DFT results

[r2SCAN meta-GGA] bcc Mo symmetric tilt Σ9 (221)/[1-10] GB with Al solute, solute concentration at the boundary of 1 atom/0.89 nm² (remark: not checked against measurements): energy change on moving the solute from a substitutional site in bulk Mo to its most stable site on either fracture surface = -1.00 eV